[HSE06] H_i in a-InGaZnO4, structure 2, 168 atoms per cell (remark: a learned potential made the glass; not checked against measurements; the RPA puts such levels lower in energy): depth of the (+1/-1) level below the conduction band edge with each charge state at its most stable site and only the hydride counted at -1 = -0.79 eV, E_CBM − ε(+1/-1), each charge state in its own ground-state site = -0.70 eV